Simulation summary

CeO₅RbV (C2/c) was studied in HSE06, where its calculated minimum direct band gap equals 3.89 eV, its calculated E_gap with SO coupling equals 3.79 eV and its calculated minimum vertical band gap in the presence of SOC equals 3.81 eV.
FKSZn (P6₃mc) was studied in HSE06, where its calculated minimum direct band gap equals 3.88 eV and its calculated E_gap with SO coupling equals 3.86 eV.